Calculations on low cristobalite (SiO<sub>2</sub>) with MACE-MPA-0 (machine-learned potential) yield a relative energy (anatase structure taken as zero) of -265.5 meV per atom.